Simulation summary

monoclinic Li3PaPu2Se6 [C2/m, no. 12] by DFT-r2SCAN → bare plasma frequency ωpl 0.53 eV, Fermi velocity vF (rms) 0.58 ×10⁵ m/s, ρλ 113 ×10⁻¹⁶ Ω m², ωp,min 0.33 eV, maximum plasma energy ħω_p 0.65 eV, product of resistivity and electron mean free path along the most favourable axis 76.6 ×10⁻¹⁶ Ω m²
hexagonal CuNb3Se6 [P6_3/mcm, no. 193] by DFT-r2SCAN (remark: metallic, and in good metals electrons carry most of the heat) → Pugh's ductility index (B/G) 1.90, longitudinal speed of sound 4.25 km s⁻¹, transverse sound velocity 2.36 km s⁻¹, mean sound speed 2.63 km s⁻¹, θ_Debye 286 K, minimum lattice contribution to the thermal conductivity 0.67 W m⁻¹ K⁻¹